Simulation summary

STeW(001) surface [F-43m, #216], 15.2 Å slab
functional: SCAN+rVV10
work function: 4.80 eV

Pt2ZnGe2, (11-20) film, about 9 Å thick (on the ordered crystal's own axes), with Pd for the outermost Pt
functional: hybrid DFT (HSE06)
work function: 4.49 eV

Ag2W5(110) surface [C2/m, #12], 13.1 Å slab
functional: HISS
work function: 4.64 eV

LaIn3Bi2 [C2/c], (001) surface, 18.4 Å film
functional: DFT (r2SCAN)
work function: 3.95 eV

IrCo3Ni [R3m], (11-20) surface, 5.1 Å film
functional: BEEF-vdW
work function: 4.87 eV

MgSc3In2 [P4/mmm], (110) surface, 7.5 Å film
functional: DFT (r2SCAN)
work function: 4.02 eV

CsCo2S2 [I4/mmm], (101) surface, 10.7 Å film
functional: DFT (PBEsol)
work function: 3.56 eV

BaSrAu4, (100) film, about 7 Å thick ({11-20} on the underlying hexagonal axes), with Cu for the outermost Au
functional: DFT (PBEsol)
work function: 3.04 eV